Computed values

crystal	symmetry	system	method	remark	⁹¹Zr Fermi contact term A_iso [MHz]
monoclinic ZrO2	P21/c	F on O's site next to a vacancy of O, charge 0, spin 1/2, on the O site with 4 Zr at a mean 2.21 Å and the O site with 3 Zr at a mean 2.09 Å, about C1 symmetry, nucleus: Zr with 6 O at 2.04 to 2.31 Å, 3.33 Å from the atom with the most spin	HSE06	hardly checked against measurements for such a metal; much of the isotropic part may be the PAW potential's error; the isotropic part is numerically unsure by about 3 MHz; the orbital term is left out, and may be large; the isotropic part lacks core polarization	7.04